Calculated properties

HSE06 run on O vacancy in amorphous SiO2 stack with TaN(001) electrodes and 4.0 extra O per nm², site in the amorphous SiO2 film with 2 Si bonds, 3.9 Å from the electrode's outermost plane at interface 2, 8.0×10¹³ cm⁻² (remark: one site in one model; in the electrode's N vacancy, the O ends in a void beside the site; not checked against measurements) finished: energy change on transferring O from this site to an interstitial site within the gate metal (negative if favorable) = 3.67 eV, reaction energy for O scavenging from this site by an existing N vacancy in the electrode (negative = exothermic) = 3.34 eV